Computed values

Task: estimate the PET-OMAD-S (machine-learned potential) result for triclinic InB4PSb2As2 [P1, #1].
Answer: bulk modulus 103 GPa

Q: What does MACE-MPA-0 (machine-learned potential) give for hexagonal VNbZrN3 [P6322, #182] (remark: without LO-TO splitting)?
A: The top optical phonon is 492 cm-1.

Task: estimate the r2SCAN result for tetragonal MoV2Si2 [P4/mbm, #127].
Answer: volume 13 Å³/atom

Task: estimate the PBEsol result for tetragonal ordered Ge0.75Sn0.25Te [I-42m, #121] (remark: without LO-TO splitting).
Answer: top optical phonon 152 cm-1

Q: What does HSE06 give for tetragonal Ba2SeH2 [I4/mmm, #139] (+1% (100) biaxial strain)?
A: The theoretical band gap is 2.9 eV.

Q: What does LDA give for hcp gold [P63/mmc, #194]?
A: The density of states within about 0.2 eV of the Fermi level is 0.288 states/eV per atom and the mean Fermi velocity is 12.85 10⁵ m/s.

Task: estimate the MACE-MPA-0 (machine-learned potential) result for orthorhombic Ru5V [Cmmm, #65].
Answer: shear modulus (Hill average) 143.7 GPa, Young's modulus (Hill average) 369.0 GPa, Poisson's ratio (Hill average) 0.284, longitudinal speed of sound in a polycrystal 6.569 km/s, transverse speed of sound in a polycrystal 3.606 km/s and elastic Debye temperature 497.3 K

Task: estimate the PET-OMat-S (machine-learned potential) result for rhombohedral B3Al2N3P2 [R3m, #160].
Answer: volume 10 Å³/atom

Task: estimate the PBEsol result for cubic ZnHf [Pm-3m, #221].
Answer: density of states within about 0.4 eV of the Fermi level 0.433 states/eV per atom and highest zone-centre vibration of the computed cell 218.5 cm⁻¹

Q: What does HISS+SOC give for orthorhombic MoHf3CN3 [Amm2, #38]?
A: The volume is 11 Å³/atom.

Task: estimate the LDA result for trigonal Si5C [P3m1, #156] (pressure: 2 GPa).
Answer: volume 16 Å³/atom

Task: estimate the r2SCAN result for Cd3Hg3Se5Te [P3m1].
Answer: lattice constant a 4.404 Å, lattice constant c 21.56 Å, density 6.703 g/cm³ and mean distance to the nearest neighbour 2.678 Å

Task: estimate the PBEsol+U+D3(BJ)-ATM result for zinc-blende ZnS (-1% uniaxial deformation along [001]).
Answer: energy relative to the unstrained cell 0.330 meV/atom and uniaxial stress, positive in tension -0.550 GPa

Q: What does r2SCAN give for monoclinic lanthanum yttriate [C2/m, #12] (remark: doubtful: the cell and its end members may not have kept one structure)?
A: The energy of mixing from Y2O3 and La2O3 in the C2/m structure is 28.33 meV/atom.

Q: What does r²SCAN+D3(BJ) give for monoclinic BiSbSSe2 [C2/m, #12]?
A: The volume is 27 Å³/atom.

Task: estimate the r²SCAN+D3(BJ) result for orthorhombic Tl4O4Cl2IBr [Fmm2, #42].
Answer: energy of formation -0.8 eV/atom